Calculated properties

| crystal | space group | case | functional | remark | work function [eV] |
|---|---|---|---|---|---|
| magnesium rhodium telluride (Mg5Rh6Te) | Cmmm, No. 65 | (010) face, film 6.6 angstroms in thickness | PBEsol | - | 4.32 |
| hafnium zirconium carbide (Hf4ZrC5) | I4/m, No. 87 | (110) face, film 10.3 angstroms in thickness | HSE06 | - | 3.79 |
| Zr2TaSiC4 | P3m1, No. 156 | (11-20) face, film 8.5 angstroms in thickness | PBEsol | - | 3.31 |
| zirconium nickel silicide (ZrNiSi) | P4/nmm, No. 129 | (001) face, film 6.3 angstroms in thickness | r2SCAN | - | 2.85 |
| V2Sn | I4/mmm | (110) surface, 6.9 Å film | HSE06 | - | 4.56 |
| Ag2Al | Cm | (010) surface, 8.7 Å film | HSE06 | - | 4.18 |
| TiPt5 intermetallic | Cmmm, No. 65 | (100) face, film 7.7 angstroms in thickness | AM05 | - | 4.97 |
| yttrium zinc nickel germanide (YZnNiGe2) | I-4m2, No. 119 | (100) face, film 8.0 angstroms in thickness | r2SCAN | - | 4.09 |
| PtNi2Al3 | P-3m1 | (10-10) surface, 10.8 Å film | TM | - | 4.62 |
| Y2Pt4InAl intermetallic | - | (10-10) thin film, approximately 8 Å thick | HISS | - | 3.88 |
| Sr2PdGa3 | P-6m2 | (11-20) surface, 4.3 Å film | PBEsol | - | 3.25 |
| TaRhNiCu intermetallic | I-4m2, No. 119 | (100) face, film 5.7 angstroms in thickness | WC | - | 4.36 |
| calcium ruthenium arsenide (CaRu2As2) | I4/mmm, No. 139 | (100) face, film 8.3 angstroms in thickness | WC | - | 4.19 |
| TiSiGe | Fdd2, No. 43 | (010) face, film 8.6 angstroms in thickness | LDA | - | 3.99 |
| LaSc2Rh9 intermetallic | C2/m, No. 12 | (100) face, film 8.4 angstroms in thickness | PBEsol | - | 4.46 |
| Hf2Au8Zn | Immm | (001) surface, 6.3 Å film | HSE06 | doubtful | 4.40 |
| CrNi4 intermetallic | I4/m, No. 87 | (001) face, film 3.4 angstroms in thickness | v2-sregTM | - | 4.68 |
| diniobium carbide (Nb2C) | P-3m1, No. 164 | (11-20) face, film 6.2 angstroms in thickness | r2SCAN | - | 3.27 |
| Ti4BiN2S | P-6m2, No. 187 | (11-20) face, film 4.8 angstroms in thickness | PBEsol | - | 3.83 |
| ScCu3Ga2 intermetallic | P6_3/mmc, No. 194 | (10-10) face, film 7.2 angstroms in thickness | HISS | - | 4.32 |
| Ag2Cu3Al8 intermetallic | Cmmm, No. 65 | (110) face, film 20.5 angstroms in thickness | OFR2 | doubtful | 4.37 |
| W5Ag intermetallic | - | (010) thin film, thickness ≈ 14 Å, indexed as {100} in the underlying cubic cell, Ta substituted for the outermost W | HSE12s | - | 4.38 |
| Hf3Rh2PdAl3 intermetallic | P-62m, No. 189 | (10-10) face, film 18.5 angstroms in thickness | BEEF-vdW | - | 4.25 |
| Ta3Mo4 | - | (001) film, about 11 Å thick ({100} on the underlying cubic axes), with W for the outermost Mo | PBEsol | - | 4.31 |